{"formula": "Hf4SnSe9Te", "sg": "#8", "case": "neutral vacant hafnium site (site 3 of 4), supercell size: 30 atoms, reference: pure elements", "xc": "optB88-vdW", "remark": "doubtful: it includes the strain energy of another functional's geometry", "defect formation energy [eV]": 5.7}
{"formula": "Zr3Te2", "sg": "#139", "case": "neutral vacant zirconium site (13-fold site), in the zirconium-rich limit, using a cell of 25 atoms", "xc": "PET-MAD-S 1.6 (machine-learned potential)", "remark": "doubtful: it includes the strain energy of another functional's geometry", "defect formation energy [eV]": 2.3}
{"formula": "Y4Rh3Pd", "sg": "#123", "case": "neutral vacant palladium site, supercell size: 32 atoms, reference: pure elements", "xc": "HSE06", "remark": "doubtful: it includes the strain energy of another functional's geometry", "defect formation energy [eV]": 2.0}
{"formula": "Al2B4N3P3", "sg": "#21", "case": "neutral vacant nitrogen site (next to 2 B), supercell size: 48 atoms, reference: pure elements", "xc": "r²SCAN", "defect formation energy [eV]": 3.8}